Computed values

GLLB-SC predicts that spinel LiZnNbO<sub>4</sub> has a hole mass (harmonic mean over directions) of 2.686 m_e. PBEsol gives GaAl3S6 (Cm) (remark: doubtful) a hole mass (harmonic mean over directions) of 0.729 m_e. PBE+D3(BJ) gives tetragonal BiOBr (No. 129) (+2.4% (001) biaxial strain, out-of-plane dimension fixed) a hole mass (harmonic mean over directions) of 1.280 m_e, an energy relative to the unstrained cell of 11.74 meV/atom and a mean in-plane stress, positive in tension of 3.714 GPa. vdW-DF gives Ga2InBN4 (Pm) (remark: doubtful) a hole mass (harmonic mean over directions) of 0.497 m_e. PBE predicts that cubic perovskite BaZrO<sub>3</sub> (uniaxial strain ∥ [110]: -1.6%) (remark: doubtful) has a hole mass (harmonic mean over directions) of 1.248 m_e. PBE+D3(BJ) gives Li<sub>2</sub>SrSnS<sub>4</sub> (No. 121) (ε = +2.4% along [100], all other strain components zero) a hole mass (harmonic mean over directions) of 0.766 m_e, an energy relative to the unstrained cell of 3.079 meV/atom and a uniaxial stress, positive in tension of 1.940 GPa. TPSS gives LaBiFe<sub>2</sub>O<sub>6</sub> (No. 146) ((11-20) biaxial strain, ε = -4.5%) (remark: doubtful) a hole mass (harmonic mean over directions) of 1.595 m_e. GFN1-xTB (tight binding) gives GeSi<sub>2</sub>N<sub>4</sub> (No. 74) a hole mass (harmonic mean over directions) of 1.408 m_e.